Computed values

We ran a mean-field microkinetic model on optB88-vdW//rev-vdW-DF2 (worse than guessing on published processes) on thermal ALD of PtSi on Si-terminated PtSi(011) (axes b < a < c) from Pt(MeCp)(CH3)3, then SiH4 (doses: 10 Pa for 2 s then 100 Pa for 10 s, with 5 s purges) (remark: this model missed its lab check; growth from the precursor alone may be false; the model has no sink for the precursor's carbon, so any that stays limits growth; saturation is unsure, as dense layers rebuild the surface; no growth of PtSi, with solid SiC favoured; that may be false, as this functional puts deposition too far uphill) and found that its net Pt gain per ALD cycle at a substrate temperature of 100 °C is 0.00 atoms/nm², its net Si gain per ALD cycle at a substrate temperature of 100 °C is 0.00 atoms/nm², its net Pt gain per ALD cycle at a substrate temperature of 200 °C is 0.00 atoms/nm², its net Si gain per ALD cycle at a substrate temperature of 200 °C is 0.00 atoms/nm², its net Pt gain per ALD cycle at a substrate temperature of 300 °C is 0.0051 atoms/nm² and its net Si gain per ALD cycle at a substrate temperature of 300 °C is 0.0051 atoms/nm².